Simulation summary

1. Pt(111) slab with adsorbed Al(acac)(CH3), acac: acetylacetonate: rev-vdW-DF2 shortest interfacial Al–Pt bond, adsorbate Al to surface Pt 2.47 Å, shortest interfacial C–Pt bond, adsorbate C to surface Pt 2.14 Å, Al-C bond length of the adsorbed species 2.30 Å, longest intra-adsorbate C-C bond length 1.49 Å, maximum Al–O bond distance in the adsorbate 1.83 Å, C-O bond length of the adsorbed species 1.30 Å